DFT results

a-InGaZnO₄, O atom (bonded to 1 In, 1 Ga and 2 Zn at 1.84 to 2.51 Å), quenched, defect-free, sample ID 8
functional: LAK on r²SCAN geometries
remark: such values missed their lab check; a learned potential made the glass
electric quadrupole coupling constant C_Q of the O-17 nucleus: 2.46 MHz

(O₂)_i in a-GaZnO (Ga:Zn = 1:5), referenced to O₂ gas with the Fermi level at the bottom of the conduction band, in the configuration beside a void that for defect charge 0 is triplet O₂, one oxygen atom bonded to no metal and the other to zinc at 2.47 Å
functional: HISS
remark: a learned potential made the glass; not checked against measurements, and a related check on crystals missed; without dispersion; one site in one model; includes a lasting rearrangement of the glass
defect formation energy E^f[X^q] for q = -2: -1.84 eV

amorphous SiO₂ with a surface OH density of 4.1 nm⁻², etch step (*O)3SiF + HCl(g) + H2O(g) → (*O)2SiClF + *OH + H2O(g) (HCl breaking the Si-O back bond, with H2O as the proton's relay), Si site with initial bond lengths Si-F 1.58 Å and Si-O 1.60, 1.61, 1.63 Å, breaking the 1.63 Å bond, 1.45 nm² cell
functional: transition-state theory on rev-vdW-DF2//r²SCAN+rVV10
remark: r2SCAN+rVV10 missed its lab check on barriers; a lower path may exist; one patch of a glass that a learned potential made; one site of one small amorphous model; the reference surface relaxed to a lower form; the surface is metastable, as it has a lower form
log10(k/s⁻¹) for barrier crossing from the adsorbed state at 25 °C: -6.0
log10(k/s⁻¹) for barrier crossing from the adsorbed state at 250 °C: 2.1
log10(k/s⁻¹) for barrier crossing from the adsorbed state at 600 °C: 6.4

reaction Mo(C₂H₄)(g) + e⁻ → Mo⁻(g) + C₂H₄⁺(g) + e⁻
functional: CCSD(T)//ωB97X-D3(BJ)
remark: not checked against measurements
minimum energy thermochemically required for the reaction at 0 K: 10.49 eV

amorphous In-Ga-Zn oxide (In:Ga:Zn = 1:4:1), O atom (bonded to 2 In and 1 Ga; 3.64 Å from the defect) at an O vacancy (charge 0; the missing O was bonded to 1 In and 1 Ga; nearest metals Ga at 1.6 Å, In at 1.7 Å, Ga at 2.8 Å, Zn at 3.0 Å and Ga at 3.7 Å)
functional: r2SCAN
remark: not checked against measurements; a learned potential made the glass; with the core hole its sign may differ
ΔEB(O 1s, initial state) with respect to the pristine-film O average: -0.69 eV
O 1s binding energy shift in the initial-state approximation, relative to the same atom without the defect: -0.16 eV

one Cd atom on free-standing graphene with a trivacancy
functional: HSE06+rVV10 on r²SCAN+rVV10 geometries
remark: not checked against measurements; a trap on the path costs more to leave; leaving the opening costs more
permeation barrier across the sheet, referenced to the landing site: 0.19 eV

atomic Cl adsorbed on fluorinated monoclinic ZrO2(-111), with 18.0 F per nm², θ = 0.75 nm⁻²
functional: ωB97M-V//r²SCAN+rVV10
remark: not checked against measurements; the surface is metastable, as it has a lower form
adsorption energy E_ads (negative = exothermic): -0.28 eV
adsorption energy with respect to 1/2 Cl₂(g): 0.97 eV

amorphous In-Ga-Zn-O (In:Ga:Zn = 3:1:2), In atom (with a share of the trapped electrons; neighbours O at 2.14, 2.18, 2.22, 2.23 and 2.40 Å; nearest metal Ga at 3.06 Å; 1.94 Å from the defect) at an O vacancy (charge 0; the missing O was bonded to 2 In, 1 Ga and 1 Zn; nearest metals Ga at 1.5 Å, In at 1.9 Å, Zn at 2.0 Å, In at 2.6 Å and Ga at 3.0 Å)
functional: r2SCAN
remark: a learned potential made the glass
number of s electrons gained within the atom's sphere on introducing the defect: 0.05

moly disilicide (I4/mmm), isolated 0.78 nm thick (001) slab, 6 atomic layers thick, terminated on each side by Si 1.29 Å above the next Mo plane before relaxation, ordered top-side O adsorption at 9.7×10¹⁴ atoms/cm²
functional: r2SCAN
remark: partly reconstructed from the ideal cut
perpendicular offset Δz of O above the highest-lying atom of the film: 0.73 Å
shortest O–Si adsorbate–substrate distance: 1.72 Å

amorphous In-Ga-Zn oxide (In:Ga:Zn = 2:1:1), In atom (with a share of the trapped electrons; neighbours O at 2.09, 2.20, 2.21 and 2.30 Å; nearest metal In at 2.90 Å; 2.8 Å from the defect) at an O vacancy holding one H (charge -1; as H on metal; the missing O was bonded to 3 In and 1 Zn; nearest metals Zn at 1.9 Å, In at 2.2 Å, In at 2.2 Å, In at 2.8 Å and Zn at 3.5 Å)
functional: HSE06 on r²SCAN geometries
remark: such values missed their lab check, which had only other elements; a learned potential made the glass; it may ionize in a larger cell; metals trap two of the electrons, and in HSE06 such forms are almost never as stable as charge +1
¹¹⁵In quadrupolar coupling constant C_Q: 393 MHz
electric field gradient asymmetry parameter: 0.16

amorphous HfO₂ with 6.7 OH/nm², reaction O-H* + Hf(MeCp)2Me2 → O-Hf(MeCp)Me2* + MeCpH (Hf(MeCp)2Me2 = dimethylbis(methylcyclopentadienyl)hafnium) at a full inhibitor layer of aniline (bound by aniline + OH* → C6H6N* + H2O; 4.2 per nm²), 1.19 nm² of surface per supercell
functional: HSE06-D3(BJ)//r²SCAN+rVV10
remark: not checked against measurements; from a constrained structure, not a true saddle; one patch of a glass that a learned potential made
ETS − E(separated reactants): 5.99 eV
ΔETS, inhibited minus uninhibited surface, each at its best site: 6.15 eV

bilayer HfS₂ at 0° twist with the stacking sequence AbC AbC, stacking listed bottom to top, anions in uppercase
functional: r²SCAN+rVV10
van der Waals gap (distance between facing atomic planes): 3.025 Å
interlayer shear mode (SM) frequency for rigid layers: 16.3 cm⁻¹
out-of-plane rigid-layer mode frequency: 31.6 cm⁻¹

beryllium monoxide (P6₃mc), 1/3[1̄21̄0](101̄0) slip, interplanar spacing at the slip plane 1.54 Å, 2% biaxial tensile strain in the slip plane
functional: PBEsol on r²SCAN geometries
remark: not checked against measurements
γus (normal and lateral relaxation): 2400 mJ/m²

an isolated pair of neutral Cu and Bi atoms, lowest electronic state found, classical scattering by the repulsive part of the potential, by centre-of-mass energy
functional: scalar-relativistic CCSD(T)
remark: not checked against measurements
σMT(E = 100 eV): 4.74 Å²
σMT(E = 300 eV): 3.10 Å²

lone gallium adatom on suspended monolayer 1H-TaS₂ with a tantalum monovacancy, at the global energy minimum
functional: rev-vdW-DF2
perpendicular distance from the mid-plane of the sheet: 0.93 Å
atoms-in-molecules (AIM) charge on Ga: 1.10 e
local magnetic moment on the Ga atom from Hirshfeld partitioning: 0.00 μ_B
total magnetisation: 0 μ_B
shortest Ga–S interatomic distance: 2.27 Å

RhAl (Pm-3m), interstitial Al
functional: RPBE + dilute-defect thermodynamics
remark: not checked against measurements; a host atom left its site as it relaxed; may not be converged with the cell's size
effective E_f of the defect in stoichiometric material at low T: 7.33 eV

short-circuited W(110)/Hf₀.₅Zr₀.₅O₂(001)/W(110) capacitor with a polar Pca2_1 film, 8 cation monolayers of ordered alloy, misfit taken up by straining the bcc W, abrupt interfaces, no domain walls, 1/2 ML of O added at the top interface (ML = one per outermost cation), upward polarization referred to cubic fluorite
functional: PBEsol on r²SCAN+rVV10 geometries
remark: the same calculation in HSE06 missed its lab check
Φn (P pointing away from the interface): 1.29 eV
conduction-band offset from the electrode Fermi level (P toward the interface): 1.18 eV
Schottky barrier for holes ΦBp (P away from the contact): 2.75 eV
EF − EV at the interface that the polarisation points towards: 2.87 eV

Co self-adatom on Co(0001) with 25 at.% Ru in the outermost layer
functional: RPBE
remark: the added element's arrangement is assumed
minimum adatom–Co distance at the TS of the lowest-barrier hop: 2.22 Å
adatom z coordinate at the saddle point of the easiest hop, with the clean surface's topmost atom at z = 0: 1.78 Å
net Bader charge at the saddle point of the lowest-energy hopping path: 0.15 e
abs(μ_spin) on the adatom (Hirshfeld, easiest-hop saddle): 2.20 μ_B

Br-covered Si(111) with one adatom bound to each topmost Si, etch step (*Si)3SiBr + HF(g) → (*Si)3SiF + HBr(g) (HF replacing Br), simulation box with 1.15 nm² in-plane area
functional: transition-state theory on HSE06-D3(BJ)//r²SCAN+rVV10
remark: r2SCAN+rVV10 missed its lab check on barriers; a higher saddle may lie on the way
log base 10 of the number of barrier crossings per second per open site from the gas at 25 °C and 1 Torr: -25.3
log base 10 of the number of barrier crossings per second per open site from the gas at 250 °C and 1 Torr: -13.3
log base 10 of the number of barrier crossings per second per open site from the gas at 600 °C and 1 Torr: -6.9
log10(k/s⁻¹) for barrier crossing from the adsorbed state at 25 °C: -19.2
log10(k/s⁻¹) for barrier crossing from the adsorbed state at 250 °C: -6.4

InH(OH)⁺ → In(OH)⁺ + H (gas phase)
functional: ωB97M-V//ωB97X-D3(BJ)
remark: not checked against measurements
D(0 K): 2.92 eV

the aqueous cleavage of the Si-O bond of SiH2(SiH3)-OH (a cluster model of silicon) by H3PO4, 3 further explicit waters, etchant at 1 mol/L, associative path
functional: ωB97M-V/SMD//B3LYP-D4
remark: this method missed its lab check; a structure keeps a stray imaginary mode
electronic energy of the adduct intermediate relative to the separated reactants: -27.3 kJ mol⁻¹

zinc-blende GaP (F-43m), Ru on Ga's site
functional: G0W0@r²SCAN + r²SCAN relaxation energies
remark: less sure for a partly filled d or f shell; a charge may not be stable; not converged with the cell's size; not checked against measurements
(-/2-) charge transition level above the VBM: 2.22 eV

bare Ru(0001) versus methylated amorphous SiO₂ (SiOCH model) with 2.8 Si-CH₃ per nm² and 1.4 OH per nm², initial uptake of tricarbonyl(trimethylenemethane)ruthenium after the inhibitor CF3COOH (100 Pa; a layer with a one-molecule gap in each cell wherever it stays), at 10 Pa precursor
functional: transition-state theory on r²SCAN+rVV10 (no better than guessing on published processes)
remark: this method missed its lab check on sticking probabilities; first steps on ideal surfaces, not a film's selectivity; one patch of a glass that a learned potential made; the slab may have a lower form; this approach missed its lab check on selectivity
log10(R_Ru(0001)/R_SiOCH) for uptake at 150 °C: -14.9

H-passivated GaN(0001), except at the reaction site, reaction InCH3(g) + NH2* → NH(InH(CH3))* (insertion in a surface bond) at a surface Ga atom, H adatoms at 0.75 per surface atom, one of them on an adjacent Ga, 1.05 nm² cell
functional: transition-state theory on RPBE//r²SCAN+rVV10
remark: not checked against measurements; the surface rearranged as it relaxed
decadic logarithm of the rate per available site in 1/s, from the gas phase over the barrier, at 1 Torr and 900 °C: -2.4
decadic logarithm of the rate per available site in 1/s, from the gas phase over the barrier, at 1 Torr and 1100 °C: -1.6
log10(k/s⁻¹) from the adsorbed state at 700 °C: -1.0
log10(k/s⁻¹) from the adsorbed state at 900 °C: 1.5
log10(k/s⁻¹) from the adsorbed state at 1100 °C: 3.2